{"compound": "SF6 adsorbed on clean Si(100)-(2×2), primitive cell, buckled dimers", "system": "intact molecule, surface coverage 0.85 nm^-2", "method": "RPBE-D3//r2SCAN+rVV10", "remark": "the same calculation in r2SCAN+rVV10 missed its lab check; at best metastable, as a reacted form is lower in r2SCAN+rVV10", "adsorption energy (negative if bound) [eV]": -0.19}